First-principles data

HISS run on monoclinic Lu2O3 (C2/m), (100) surface, 17.9 Å film finished: theoretical smallest direct gap = 5.462 eV; vs measured: bulk Lu2O3 (cubic, Ia-3): band gap 5.8 eV
HSE12 run on Na2KP (Pmmn) finished: mean electron effective mass = 0.16 m_e
DFT-r2SCAN run on CoCaSb2, thin (101)-oriented layer, film thickness ~8 Å, plane indexed on the ordered lattice, Bi replacing the outermost Sb atoms finished: net magnetic moment = 0.28 μB/atom
DFT-HSE06 run on Au3Lu (100) (Pmmn), 7.4-Å-thick slab finished: theoretical band gap = 0.00 eV